{"compound": "Ag2SiS3", "space_group": "Cmc21", "system": "Ga substituting for Si, 1 in 6", "method": "GGA-PBEsol", "theoretical maximum gap around the Fermi energy [eV]": 1.064, "theoretical energy gap between occupied and unoccupied states [eV]": 0.000}